H/Si(001)-(2×1), band of the bend of H bonded to two Si (mixed with the bend of SiH bonded to two Si; the higher in wavenumber of 2 such; one mode per cell) at the reacting site after the step H* + H* → H2(g) (with both atoms from the first of two neighbouring top atoms that aren't dimerised (SiH-H and SiH-H); each site atom also has an outer H), simulation cell of 2.4 nm²
functional: r2SCAN+rVV10
remark: not checked against measurements; this method's intensities are noisy on Si and Ge, and weak ones by twofold or more; the product may have lower forms
IR intensity per cell from the dynamic dipole normal to the surface: 1.3 km/mol

GaAs (gallium arsenide) in #216, As primary knock-on atom (PKA), individual trajectory, 144-atom cell, T = 0 K, struck atom bound to 4 Ga atoms and given 11.9 eV of kinetic energy, directed about 3° from [111] and 68° from the direction of a bonding partner, Ga atom 4.2 Å forward along the recoil axis at a lateral offset of 2.1 Å
functional: r2SCAN molecular dynamics
PKA displacement magnitude Δr(t = 59.28 fs): 2.60 Å
PKA displacement magnitude Δr(t = 95.11 fs): 3.23 Å
PKA displacement magnitude Δr(t = 140.11 fs): 3.72 Å
PKA displacement magnitude Δr(t = 200.11 fs): 3.97 Å
PKA displacement magnitude Δr(t = 305.11 fs): 4.07 Å
PKA displacement magnitude Δr(t = 455.11 fs): 4.06 Å